[r2SCAN meta-GGA] Os₂Np(111) surface (Fd3̄m), terminated by a half layer of Np, with Os beneath: E_vac − EF = 3.59 eV
[r²SCAN+rVV10] niobium triselenide(100) surface (P2₁/m), Se-terminated, with Se, Nb, Se, Se and Se beneath and, on the other side, Se-terminated, with Se, Nb, Se, Se, Se, Se and Nb beneath: γ_avg = 0.42 J/m2, mean direction-averaged surface stress (tensile positive) = 0.3 N/m
[r²SCAN+rVV10] Nd2BC (C2/m): single-layer thickness (outermost atoms, center to center) = 3.32 angstrom, basal spacing of the crystal = 6.60 angstrom, shortest interlayer contact distance d_min = 4.25 angstrom
[r²SCAN+rVV10] 1T-SnSe2 (P-3m1): formation energy per atom = -0.44 eV atom⁻¹; vs expt.: formation enthalpy -121.34 kJ/mol
[r²SCAN with HSE06 band edges] barium pyrosulfate (P1̄), Ba vacancy, lattice site 1h, frac. coords 0.5 0.5 0.5, in the growth limit where the defect forms most readily (remark: further charges may be stable; From another starting structure this defect rearranged the whole cell, so a lower form exists, its energies are upper limits, and its levels may be wrong): formation energy (EF = Eg/2) = -0.17 eV
[r2SCAN meta-GGA] BABF(101̄0) surface (P6̄2c), terminated by a half layer of Ba, with O beneath: surface energy γ = 0.86 J/m2
[r2SCAN meta-GGA] In₅La₃(001) surface (Cmcm), LaIn₃-terminated, with In beneath and, on the other side, In-terminated, with 2 La beneath: γ_avg = 0.95 J/m2, mean direction-averaged surface stress (tensile positive) = 1.2 N/m
[r²SCAN with HSE06 band edges] Al₇BN₈ (Cm), vanadium substituting for Al, site 4b, x/a = 0.34, y/b = 0.24, z/c = 0.17: no. of unpaired electrons for defect charge +2 = 0.00, no. of unpaired electrons for defect charge +1 = 1, no. of unpaired electrons for defect charge 0 = 2, no. of unpaired electrons for defect charge -1 = 3, no. of unpaired electrons for defect charge -2 = 2
[r²SCAN+rVV10] YbRbS₂(101̄4) surface (R3̄m), S-terminated, with RbYb beneath: average surface stress (fxx + fyy)/2 (positive in tension) = 0.6 N/m
[r²SCAN+rVV10 with HSE06 band edges] YRbS₂ (R3̄m), P substituting for S: (2+/3+) CTL above the VBM = 0.42 eV, (2+/3+) CTL below the CBM = 2.85 eV, (+/2+) CTL above the VBM = 0.63 eV, (+/2+) CTL below the CBM = 2.63 eV, (0/+) CTL above the VBM = 0.79 eV, (0/+) CTL below the CBM = 2.48 eV
[r2SCAN meta-GGA] 4H-SiC (P63mc), P on C's site next to interstitial C (remark: P_C–C_i(0) is lower with its parts further apart): (0/+) CTL above the VBM = 1.63 eV, (-/0) CTL above the VBM = 1.92 eV
[r²SCAN+rVV10 with HSE06 band edges] Mg₅Rb₂As₄ (Cmcm), C substituting for As, Wyckoff position 8g (0.16, 0.75, 0.25), chemical potential limit giving the lowest defect formation energy (remark: further charges may be stable): formation energy (EF = Eg/2) = 2.29 eV
[r²SCAN+rVV10 with HSE06 band edges] AlSr₃P₃ (Cmce), S substituting for P, Wyckoff position 16g (0.16, 0.2, 0.62), chemical potential limit giving the lowest defect formation energy (remark: further charges may be stable): formation energy (EF = Eg/2) = 0.36 eV
[PBE0] hexagonal lanthana, Zr substituting for La adjacent to Si substituting for La (remark: the host may rearrange around Si_La–Zr_La(0)): (0/2+) CTL above the VBM = 4.82 eV
[r2SCAN meta-GGA] La2Cu2In (P4/mbm), (201) surface, ending in Cu over La: outward shift δz of outer Cu atoms with respect to mid-slab = -0.23 angstrom
[r²SCAN with HSE06 band edges] SrMoO4 (P21/c), N on O's site, site 4e at 0.34 0.6 0.01, in the growth that favours it most (remark: further charges may be stable): formation energy (EF = Eg/2) = 2.46 eV
[r2SCAN meta-GGA] rorisite (calcium chloride fluoride), (113) surface plane, Cl-terminated, with Ca beneath, from the bulk band edges: IP = 7.38 eV
[r²SCAN with HSE06 band edges] Zn₅Se₄S (R3m), S antisite on the Zn site, 3a (0, 0, 0.6): (+/2+) CTL above the VBM = 0.04 eV, (+/2+) CTL below the CBM = 2.42 eV, (0/+) CTL above the VBM = 0.43 eV, (0/+) CTL below the CBM = 2.03 eV, (-/0) CTL above the VBM = 1.71 eV, (-/0) CTL below the CBM = 0.74 eV
[PBE0] β-gallium(III) oxide, native O interstitial adjacent to Zr substituting for Ga: binding energy of the complex for (Zr_Ga-Oᵢ)•• from Zr_Ga• + Oᵢ• (> 0 is attractive) = -0.13 eV, binding energy of the complex for (Zr_Ga-Oᵢ)• from Zr_Ga• + Oᵢ× (> 0 is attractive) = 0.45 eV, binding energy of the complex for (Zr_Ga-Oᵢ)′ from Zr_Ga• + Oᵢ′′ (> 0 is attractive) = 2.19 eV
[HSE06 hybrid DFT] C₂H₇NaO₄S₂ (Pna2₁): calculated monolayer band gap = 5.56 eV
[r²SCAN+rVV10 with HSE06 band edges] lead hydroxide chloride (C2/m), Cl vacancy, in the growth limit that most favours this defect: E_f(q = +1, EF = E_VBM) = -1.35 eV, E_f(q = 0, EF = E_VBM) = 1.50 eV, E_f(q = -1, EF = E_VBM) = 5.04 eV
[r2SCAN meta-GGA] Heusler AlMnNi₂(111) surface, Ni-terminated, with Al beneath: E_vac − EF = 4.25 eV
[HSE06 hybrid DFT] monoclinic HfO2 (P21/c), Ca on Hf's site next to F on O's site: total spin moment for q = -1 = 0 Bohr magnetons
[r²SCAN+rVV10] C₃₂H₂₄N₂O₈Rh₂(001) surface (C2/m), H-terminated, with C, 2 H, 2 C, 2 C, 2 H, C, H, C, C, 2 H and C₂O₂ beneath, from the bulk band edges: IP = 4.12 eV
[r2SCAN meta-GGA] RuP₃ (P1̄): volume per atom = 15.3 Å3/atom
[r²SCAN+rVV10] AlBiSe₃ (Ama2): exfoliation energy normalised by in-plane area = 12.0 meV/Å², per-atom exfoliation energy = 31 meV atom⁻¹, E_exf (lower-energy stacking) = 15.4 meV/Å²
[r²SCAN+U] YV0.5Co0.5O3 (Pnma), random alloy: average first-neighbour V–O interatomic distance = 1.97 angstrom, average first-neighbour Co–O interatomic distance = 2.01 angstrom
[r²SCAN+rVV10] C₁₁H₁₀Cl₂CuIN₂S₂(11̄0) surface (P1̄), H-terminated, with HI beneath: average surface stress (fxx + fyy)/2 (positive in tension) = 0.0 N/m
[r2SCAN meta-GGA] Th2Au (I4/mcm), (110) surface, ending in half a plane of Th over 2 Au and, on the other side, ending in half a plane of Th over 2 Th: γ_avg = 1.36 J/m2, mean direction-averaged surface stress (tensile positive) = 1.5 N/m
[HSE06 hybrid DFT] gallium antimonide, Ga antisite on the Sb site adjacent to Be substituting for Ga: (3-/-) CTL above the VBM = 0.68 eV, (3-/-) CTL below the CBM = 0.08 eV
[r²SCAN+rVV10 with HSE06 band edges] AgCu2TaSe4 (P-42m), Sr on Ag's site: no. of unpaired electrons for defect charge +1 = 0.00, no. of unpaired electrons for defect charge 0 = 1
[r2SCAN meta-GGA] V₃Te₄ (C2/m), single aluminum impurity atom (remark: it replaces V): ΔH_sol at saturation = 0.34 eV, solute relaxation volume = 4.8 Å³ per solute atom